Calculated properties

Formula & Space group & Method & Mean electron effective mass [electron masses] \\
\hline
HfSi2GeO8 & Cmmm & DFT (PBEsol) & 0.42 \\